Relaxed structures from a DFT study of Al on Zn's site next to Cu on Zn's site in ZnO (P63mc)

They can include metastable forms, forms that only their symmetry keeps from distorting, and reference structures, such as a clean host or a free molecule. Many lattices were held, and may come from another functional. Learned potentials proposed many of the starting structures, and made any amorphous part.

A supercell with the defect (1 Al, 1 Cu, 70 O and 68 Zn atoms), relaxed in r2SCAN:
140
Lattice="0 11.2078 -5.2115 8.0885 -8.4059 -5.2115 -8.0885 -8.4059 -5.2115" pbc="T T T"
O -0.009 -9.336 -13.655
O 0.007 -3.829 -13.502
Zn 0.001 -7.471 -13.033
Zn -1.647 -4.702 -13.046
Zn 1.667 -4.704 -13.017
Zn -3.236 -1.878 -13.032
Zn -0.005 -1.911 -13.048
Zn 3.23 -1.874 -13.034
O -0.009 -12.959 -11.172
O -3.234 -7.463 -11.069
O -0.02 -7.469 -11.067
O -1.639 -4.703 -11.067
O -3.244 -1.872 -11.052
O -0.006 -1.871 -11.055
O -1.635 -10.269 -11.044
O 1.626 -10.262 -11.035
O 3.239 -7.471 -11.038
O 1.636 -4.679 -11.03
O 3.246 -1.846 -11.05
O -4.899 0.93 -11.044
O -1.629 0.935 -11.046
O 1.643 0.931 -11.049
O 4.992 0.986 -10.987
Zn -0.01 -3.754 -10.464
Zn -1.619 -12.157 -10.419
Zn 1.612 -12.155 -10.427
Zn -0.007 -9.35 -10.427
Zn -1.627 -6.547 -10.388
Zn 1.612 -6.546 -10.421
Zn -3.237 -3.741 -10.426
Zn 3.243 -3.726 -10.428
Zn -4.853 -0.933 -10.41
Zn -1.622 -0.939 -10.423
Zn 1.605 -0.944 -10.423
Zn 4.859 -0.946 -10.413
Zn -6.495 1.924 -10.42
Zn -3.264 1.867 -10.431
Zn 0.002 1.861 -10.434
Zn 3.244 1.881 -10.434
Al 6.46 1.865 -10.428
Cu 0.066 -14.59 -10.167
O 6.458 1.835 -8.631
O -4.865 -6.531 -8.454
O -6.461 -3.718 -8.476
O -0.004 -3.742 -8.472
O 6.462 -3.723 -8.484
O -3.237 1.861 -8.45
O 0.005 1.869 -8.456
O 3.243 1.865 -8.46
O -1.61 4.678 -8.455
O 1.614 4.681 -8.458
O 4.846 4.658 -8.451
O -1.619 -12.146 -8.439
O 1.612 -12.146 -8.442
O -3.24 -9.327 -8.437
O -0.006 -9.341 -8.447
O 3.24 -9.337 -8.413
O -1.623 -6.536 -8.424
O 1.619 -6.54 -8.442
O 4.877 -6.54 -8.433
O -3.23 -3.736 -8.448
O 3.24 -3.729 -8.446
O -4.855 -0.942 -8.436
O -1.617 -0.941 -8.445
O 1.617 -0.939 -8.446
O 4.856 -0.931 -8.444
O -6.47 1.837 -8.445
O -4.834 4.67 -8.439
Zn -4.856 -10.268 -7.813
Zn -1.627 -10.279 -7.816
Zn 1.607 -10.283 -7.825
Zn 4.859 -10.259 -7.818
Zn -3.256 -7.457 -7.799
Zn 0.001 -7.475 -7.82
Zn 3.247 -7.452 -7.811
Zn -4.86 -4.66 -7.823
Zn -1.613 -4.66 -7.806
Zn 1.615 -4.661 -7.832
Zn 4.864 -4.662 -7.83
Zn -6.477 -1.869 -7.799
Zn -3.236 -1.871 -7.808
Zn -0.001 -1.884 -7.822
Zn 3.234 -1.866 -7.809
Zn 6.469 -1.882 -7.805
Zn -4.845 0.924 -7.806
Zn -1.613 0.931 -7.831
Zn 1.616 0.93 -7.828
Zn 4.842 0.928 -7.816
Zn -3.22 3.731 -7.831
Zn 0.002 3.739 -7.832
Zn 3.22 3.738 -7.832
Zn -1.623 6.541 -7.836
Zn 1.63 6.545 -7.83
O -1.62 0.934 -5.855
O 1.623 0.932 -5.853
O -3.236 3.736 -5.85
O 0.006 3.738 -5.854
O 3.231 3.74 -5.856
O -1.618 6.55 -5.854
O 6.382 -7.698 -5.808
O -6.488 -7.463 -5.829
O -3.248 -7.468 -5.826
O 0.003 -7.476 -5.841
O 3.243 -7.468 -5.835
O -4.842 -4.66 -5.844
O -1.61 -4.663 -5.826
O 1.616 -4.664 -5.848
O 4.854 -4.689 -5.849
O -3.232 -1.864 -5.827
O 0.004 -1.867 -5.84
O 3.233 -1.865 -5.832
O 1.601 6.569 -5.848
O -0.159 9.412 -5.776
Zn -4.9 -6.534 -5.217
Zn -1.623 -6.544 -5.227
Zn 1.621 -6.534 -5.228
Zn 4.901 -6.548 -5.222
Zn -3.236 -3.735 -5.204
Zn 0.008 -3.73 -5.199
Zn 3.244 -3.742 -5.22
Zn -4.846 -0.93 -5.191
Zn -1.612 -0.927 -5.209
Zn 1.615 -0.927 -5.196
Zn 4.845 -0.925 -5.201
Zn -3.226 1.872 -5.205
Zn 0 1.862 -5.232
Zn 3.226 1.876 -5.212
Zn -1.617 4.672 -5.242
Zn 1.62 4.687 -5.233
Zn -0.011 7.47 -5.203
O -0.012 1.855 -3.262
O -3.241 -3.717 -3.215
O 0.003 -3.718 -3.214
O 3.244 -3.731 -3.241
O -1.617 -0.929 -3.23
O 1.606 -0.929 -3.215
Zn 0.001 3.729 -2.677
Zn -0.005 -1.854 -2.604
Zn 1.597 0.957 -2.553
Zn -1.59 0.943 -2.55
